Calculations on Hf4Ta2In5 (C2/c) with r2SCAN (remark: doubtful: it includes the strain energy of another functional's geometry) yield a formation energy from the elements of -0.13 eV atom⁻¹.
Calculations on CuPt-ordered GaAlAs₂ with HSE06 yield a calculated maximum gap around the Fermi energy of 1.741 eV and a calculated E_gap (HOMO-LUMO) of 1.741 eV.